DFT results

V2Re2Se5Te3 (P3m1); rev-vdW-DF2; density 7.961 g cm⁻³; nearest-neighbor distance averaged over all atoms 2.575 Å; cell parameter a 3.412 Å; lattice parameter c 25.89 Å; ⟨dNN⟩ (V site, 6-fold coordination) 2.550 Å
C16Cl8N2 (P-1); r2SCAN+D3(BJ); density 2.031 g cm⁻³; nearest-neighbor distance averaged over all atoms 1.455 Å; cell parameter a 3.749 Å; unit-cell parameter b 10.03 Å; lattice parameter c 11.50 Å; average first-shell bond length around the Cl site 1.705 Å
AuCd2GaS4 (I-42m); HSE06; density 5.506 g cm⁻³; nearest-neighbor distance averaged over all atoms 2.386 Å; cell parameter a 5.775 Å; lattice parameter c 11.21 Å; ⟨dNN⟩ (Au site, 4-fold coordination) 2.544 Å
Cd2CoC10N4O8H14Cl4 (P-1); HSE06; density 2.231 g cm⁻³; nearest-neighbor distance averaged over all atoms 1.312 Å; cell parameter a 6.636 Å; lattice parameter c 10.64 Å; ⟨dNN⟩ (Co site, 4-fold coordination) 2.098 Å